Calculated properties

Within HSE06, a neutral S vacancy (next to 2 Ag and 2 Ti) in Ti3Ag3S8 in R-3m (28-atom cell) (remark: doubtful: the average over energy may be far from the value at the Fermi level itself, and can even change the other way) is found to have a density of states within about 0.4 eV of the Fermi energy of 0.240 states/eV per atom.
Within r2SCAN, a neutral Mg-on-Ni antisite (16-fold site) in MgNi3 in P-4m2 (24-atom cell) is found to have an avg. 1NN radial relaxation around the defect (+ outward, − inward) of 0.036 Å and a max. displacement of host atoms of 0.086 Å.
Within PBEsol, MoTa₃W₂ (100) in P2/m (d_slab = 11.2 Å) is found to have a surface formation energy of 3.54 J m-2.
Within r2SCAN, Ag substituting for In (11-fold site) in BaAu4In6 in P-6m2 (1 in 18) is found to have an a of 8.108 Å, a unit-cell parameter c of 4.507 Å, a ⟨dNN⟩ (dopant site, 11-fold coordination) of 3.082 Å and a per-atom volume change ΔV/V0 of -0.790 %.
The (10-11) surface of Pt3Ag2 in R-3m (4.8 Å film) was studied in r2SCAN, where its surface formation energy equals 1.67 J m-2.
Within AM05, Li substituting for In in InNbO4 in P2/c (1 in 8) is found to have a total spin moment per cell of 2 Bohr magnetons and a largest local magnetic moment (spin contribution) of 0.588 Bohr magnetons.
Within MS0, a neutral vacant Au site (Va_Au) (next to 6 Au, 2 Ga and 4 Y) in Au₇Ga₄Y₃ in P1̄ (simulation box of 28 atoms) (remark: doubtful: a label or description may not fit the structure that was computed) is found to have a density of states within about 0.4 eV of the Fermi energy of 0.430 states/eV per atom.
Neutral O in an interstitial position (Oᵢ) in Al₄CuNi₃ in Im3̄m (simulation box of 32 atoms) was studied in r2SCAN, where its max. displacement of host atoms equals 0.258 Å.
A neutral vacant Ni site (Va_Ni) in NiSi₂YZn in I4̄m2 (simulation box of 25 atoms) was studied in LDA, where its density of states within about 0.4 eV of the Fermi energy equals 0.265 states/eV per atom.
Within r2SCAN, Ge₄Nb₃Ti₂Zr in Amm2 is found to have an average volume per atom of 16.9 Å^3/atom.
Within PET-OMAD-S (machine-learned potential), Cd₃K₃Na₃PbS₁₂Sn₂ in C2 is found to have an average volume per atom of 26.7 Å^3/atom.
Co₃Fe₄Pd in I4/mmm was studied in r2SCAN (remark: doubtful: it relaxed to a cell whose proportions differ from the given one's by over 8%), where its density of states within about 0.2 eV of the Fermi energy equals 0.776 states/eV per atom, its spin polarization near EF equals -65.27 %, its GH equals 72.59 GPa, its Young's modulus E in the Hill approximation equals 192.8 GPa, its elastic constant C11 equals 304.1 GPa and its elastic constant C12 equals 78.94 GPa.